According to PBEsol, the coincidence interface of B20 CoSi(001) with Ti-terminated TiN(111) (matched at 6:15 surface cells, rotated by 0°, TiN strained by 1.5% and -2.4%) (remark: not checked against measurements; an idealized interface; the interface was relaxed in a higher electronic state; its electronic or magnetic state is unsure) has a work of separation for cohesive failure in the CoSi, leaving its interfacial layer bonded to the other side of 3.63 J/m2.